Calculated properties

Within DFT-r2SCAN, Ba3Pd2Sn3 in Cmcm is found to have a bare conduction-electron plasma energy E_p of 2.44 eV, a lowest of the three principal unscreened plasma energies of 1.15 eV, an energy of the lowest plasmon mode of 10.76 eV, a solar absorptance of an opaque sample of 52 %, a visible transmittance T_vis at a film thickness of 10 nm of 35 % and a width of the energy range where the principal components of Re ε differ in sign of 0.00 eV.

Pd₄Pt₅Sn₄ in No. 87 was studied in DFT-r2SCAN, where its bare conduction-electron plasma energy E_p equals 3.77 eV, its lowest of the three principal unscreened plasma energies equals 3.65 eV, its Q_LSP (−ε′/ε″) at 633 nm equals 0.21, its solar absorptance of an opaque sample equals 41 %, its visible transmittance T_vis at a film thickness of 10 nm equals 26 % and its width of the energy range where the principal components of Re ε differ in sign equals 0.00 eV.

Ca₂Pd₃InGe₄ in No. 115 was studied in DFT-r2SCAN, where its bare conduction-electron plasma energy E_p equals 4.99 eV, its lowest of the three principal unscreened plasma energies equals 4.00 eV, its energy of the lowest plasmon mode equals 13.51 eV, its Q_LSP (−ε′/ε″) at 633 nm equals 0.62, its solar absorptance of an opaque sample equals 38 % and its visible transmittance T_vis at a film thickness of 10 nm equals 44 %.

Within DFT-r2SCAN, Sr₂Rh₂Ga₃ in No. 12 is found to have a bare conduction-electron plasma energy E_p of 3.37 eV, a lowest of the three principal unscreened plasma energies of 2.75 eV, an energy of the lowest plasmon mode of 12.80 eV, a Q_LSP (−ε′/ε″) at 633 nm of 0.05, a solar absorptance of an opaque sample of 46 % and a visible transmittance T_vis at a film thickness of 10 nm of 37 %.